Simulation summary

When Ba3Y2F12 (space group P4/mbm) is calculated with r²SCAN, the bulk modulus is 61 GPa.
When ZrNi3Si2 (space group C2/m) is calculated with r²SCAN, the bulk modulus is 192 GPa.